Simulation summary

DFT (LDA) gives cubic perovskite CsCdCl3 (+3% isotropic strain within the (001) plane) an energy relative to the unstrained cell of 10.54 meV/atom and a mean in-plane stress, positive in tension of 2.188 GPa.

PET-OMat-S (machine-learned potential) predicts that Ba2TiRuO6 (space group P4/mmm) (+0.5% biaxial strain in the (100) plane) has an energy relative to the unstrained cell of 0.544 meV/atom and a mean in-plane stress, positive in tension of 1.352 GPa.